Relaxed structures from a DFT study of Co substituting for Mo at the coincidence interface of tetragonal MoSi2(110) with Ti-terminated TiN(111)

They can include metastable forms and reference structures, such as a clean host or a free molecule. Learned potentials proposed many of the starting structures, and made any amorphous part.

A slab (CoMo23N27Si48Ti36, net moment 5.3 μB), relaxed in r2SCAN with the first 30 atoms held:
135
Lattice="9.0347 0 0 4.4959 7.8367 0 0 0 33.79" pbc="T T F"
N 1.582 0.814 12.535
N 4.575 0.823 12.461
N 7.62 0.825 12.458
N 3.077 3.426 12.525
N 6.094 3.425 12.522
N 9.102 3.429 12.535
N 4.577 6.044 12.522
N 7.598 6.045 12.522
N 10.599 6.021 12.461
Ti 10.594 7.78 13.434
Ti 4.599 2.537 13.63
Ti 3.063 5.188 13.63
Ti 7.581 2.528 13.669
Ti 6.103 5.179 13.734
Ti 9.111 5.2 13.676
Ti 4.539 7.78 13.669
Ti 7.618 7.778 13.676
Ti 1.567 2.552 13.761
Si 3.794 1.313 15.881
Si 8.425 1.291 15.889
Si 6.064 2.585 15.906
Si 10.635 5.1 15.881
Si 3.833 6.436 15.906
Si 8.305 6.454 15.917
Mo 3.84 3.868 16.049
Mo 8.342 3.867 16.03
Mo 6.08 7.774 16.03
Mo 10.596 7.781 15.954
Si 1.594 2.567 16.229
Si 6.069 5.159 16.208
Ti 1.579 2.559 6.502
Ti 4.592 2.562 6.504
Ti 7.603 2.562 6.503
Ti 3.082 5.17 6.504
Ti 6.09 5.171 6.505
Ti 9.098 5.17 6.503
Ti 4.579 7.781 6.503
Ti 7.586 7.781 6.503
Ti 10.6 7.784 6.504
N 3.084 1.689 7.61
N 6.098 1.69 7.606
N 9.113 1.689 7.611
N 4.586 4.3 7.612
N 7.597 4.3 7.613
N 10.608 4.297 7.61
N 6.084 6.913 7.613
N 9.094 6.911 7.607
N 12.109 6.911 7.606
Ti 1.583 0.816 8.828
Ti 4.592 0.818 8.804
Ti 7.609 0.818 8.805
Ti 3.081 3.429 8.822
Ti 6.093 3.43 8.821
Ti 9.104 3.43 8.828
Ti 4.581 6.041 8.821
Ti 7.59 6.04 8.822
Ti 10.603 6.038 8.804
N 10.598 7.782 10.044
N 1.576 2.557 10.074
N 4.58 2.564 10.066
N 7.611 2.565 10.068
N 3.078 5.159 10.066
N 6.091 5.172 10.086
N 9.097 5.159 10.066
N 4.586 7.787 10.068
N 7.576 7.786 10.066
Ti 3.087 1.688 11.317
Ti 6.101 1.704 11.27
Ti 9.103 1.684 11.323
Ti 4.594 4.305 11.336
Ti 10.609 4.3 11.317
Ti 9.075 6.9 11.271
Ti 12.122 6.907 11.27
Ti 7.588 4.3 11.351
Ti 6.08 6.904 11.351
Si 2.709 0.593 18.235
Si 7.219 0.592 18.183
Mo 4.967 1.898 18.226
Si 7.224 3.209 18.236
Si 9.472 4.516 18.235
Mo 11.727 5.826 18.226
Si 4.952 7.131 18.236
Si 9.481 7.135 18.187
Mo 9.466 1.894 18.267
Si 2.726 3.223 18.307
Si 4.936 4.503 18.296
Mo 7.23 5.831 18.263
Si 3.853 1.251 20.505
Si 8.357 1.251 20.524
Si 1.558 2.546 20.529
Si 6.083 2.542 20.502
Mo 3.83 3.862 20.52
Mo 8.348 3.861 20.505
Si 6.102 5.178 20.522
Si 10.612 5.181 20.505
Si 3.807 6.473 20.502
Si 8.338 6.473 20.514
Mo 6.077 7.781 20.505
Mo 10.596 7.781 20.501
Si 2.702 0.592 22.774
Si 7.215 0.59 22.78
Mo 4.964 1.904 22.77
Mo 9.48 1.902 22.775
Si 2.709 3.213 22.79
Si 7.227 3.213 22.774
Si 4.947 4.509 22.782
Si 9.467 4.511 22.774
Mo 7.214 5.822 22.756
Mo 11.73 5.82 22.77
Si 4.958 7.132 22.774
Si 9.483 7.136 22.771
Mo 3.848 3.873 25.039
Mo 8.347 3.862 25.003
Si 6.1 5.177 25.017
Si 8.326 6.467 25.016
Mo 6.077 7.782 25.003
Mo 10.576 7.77 25.037
Si 3.846 1.264 25.066
Si 8.371 1.26 25.078
Si 1.556 2.546 25.079
Si 6.082 2.542 25.066
Si 10.618 5.17 25.066
Si 3.806 6.474 25.066
Co 7.212 5.822 26.9
Mo 4.964 1.903 27.21
Mo 9.481 1.903 27.214
Mo 11.728 5.822 27.21
Si 2.682 0.491 27.293
Si 7.199 0.582 27.339
Si 2.729 3.225 27.34
Si 7.245 3.316 27.293
Si 4.96 4.518 27.307
Si 9.368 4.546 27.293
Si 5.054 7.098 27.293
Si 9.462 7.125 27.305

A slab (CoMo23N27Si48Ti36, net moment 6 μB), relaxed in r2SCAN with the first 30 atoms held:
135
Lattice="9.0347 0 0 4.4959 7.8367 0 0 0 33.79" pbc="T T F"
N 1.582 0.814 12.535
N 4.575 0.823 12.461
N 7.62 0.825 12.458
N 3.077 3.426 12.525
N 6.094 3.425 12.522
N 9.102 3.429 12.535
N 4.577 6.044 12.522
N 7.598 6.045 12.522
N 10.599 6.021 12.461
Ti 10.594 7.78 13.434
Ti 4.599 2.537 13.63
Ti 3.063 5.188 13.63
Ti 7.581 2.528 13.669
Ti 6.103 5.179 13.734
Ti 9.111 5.2 13.676
Ti 4.539 7.78 13.669
Ti 7.618 7.778 13.676
Ti 1.567 2.552 13.761
Si 3.794 1.313 15.881
Si 8.425 1.291 15.889
Si 6.064 2.585 15.906
Si 10.635 5.1 15.881
Si 3.833 6.436 15.906
Si 8.305 6.454 15.917
Mo 3.84 3.868 16.049
Mo 8.342 3.867 16.03
Mo 6.08 7.774 16.03
Mo 10.596 7.781 15.954
Si 1.594 2.567 16.229
Si 6.069 5.159 16.208
Co 4.604 4.311 4.701
Ti 1.597 2.569 6.485
Ti 4.592 2.601 6.509
Ti 7.583 2.575 6.488
Ti 3.114 5.152 6.508
Ti 6.053 5.15 6.517
Ti 9.103 5.172 6.503
Ti 4.58 7.758 6.488
Ti 7.59 7.784 6.502
Ti 10.598 7.782 6.505
N 3.077 1.687 7.604
N 6.106 1.685 7.6
N 9.113 1.689 7.575
N 7.605 4.296 7.606
N 10.603 4.291 7.605
N 6.084 6.92 7.607
N 9.094 6.911 7.606
N 12.109 6.92 7.601
N 4.585 4.3 7.689
Ti 1.58 0.819 8.814
Ti 4.592 0.82 8.8
Ti 7.614 0.821 8.793
Ti 3.067 3.421 8.837
Ti 6.108 3.419 8.837
Ti 9.105 3.425 8.814
Ti 7.589 6.039 8.818
Ti 10.605 6.037 8.8
Ti 4.579 6.059 8.837
N 10.599 7.783 10.041
N 1.572 2.554 10.076
N 4.58 2.562 10.069
N 7.615 2.563 10.069
N 3.075 5.16 10.069
N 6.093 5.173 10.09
N 9.097 5.157 10.062
N 4.587 7.792 10.069
N 7.574 7.787 10.062
Ti 3.087 1.686 11.316
Ti 6.1 1.702 11.269
Ti 9.102 1.683 11.314
Ti 4.595 4.305 11.336
Ti 10.607 4.301 11.316
Ti 9.075 6.9 11.267
Ti 12.12 6.907 11.269
Ti 7.59 4.301 11.351
Ti 6.082 6.905 11.351
Si 2.709 0.593 18.235
Si 7.218 0.592 18.183
Mo 4.967 1.898 18.226
Si 7.224 3.209 18.236
Si 9.471 4.516 18.235
Mo 11.727 5.826 18.226
Si 4.953 7.131 18.236
Si 9.48 7.135 18.186
Mo 9.466 1.894 18.266
Si 2.727 3.224 18.307
Si 4.937 4.503 18.296
Mo 7.229 5.831 18.264
Si 3.854 1.251 20.502
Si 8.357 1.251 20.521
Si 1.558 2.546 20.527
Si 6.082 2.543 20.499
Mo 3.832 3.863 20.521
Mo 8.35 3.858 20.507
Si 6.104 5.18 20.528
Si 10.612 5.182 20.502
Si 3.807 6.473 20.499
Si 8.335 6.471 20.52
Mo 6.075 7.785 20.507
Mo 10.594 7.78 20.502
Si 2.704 0.587 22.768
Si 7.21 0.587 22.77
Mo 4.964 1.904 22.766
Mo 9.48 1.902 22.785
Si 2.714 3.216 22.78
Si 7.226 3.219 22.768
Si 4.959 4.516 22.8
Si 9.463 4.515 22.768
Mo 7.215 5.823 22.759
Mo 11.73 5.82 22.766
Si 4.961 7.128 22.768
Si 9.471 7.13 22.788
Si 3.85 1.258 25.041
Si 6.079 2.548 25.042
Mo 3.85 3.874 25.031
Mo 8.345 3.866 25.011
Si 10.616 5.176 25.041
Si 3.809 6.467 25.042
Mo 6.08 7.777 25.011
Mo 10.575 7.769 25.029
Si 8.364 1.256 25.062
Si 1.563 2.55 25.063
Si 6.132 5.195 25.108
Si 8.296 6.449 25.105
Si 2.675 0.606 27.248
Mo 4.964 1.903 27.192
Mo 9.481 1.903 27.196
Si 7.254 3.201 27.248
Si 9.465 4.482 27.247
Mo 11.73 5.822 27.192
Si 4.96 7.162 27.248
Si 7.183 0.572 27.314
Si 2.746 3.235 27.315
Si 4.932 4.501 27.295
Si 9.493 7.142 27.294
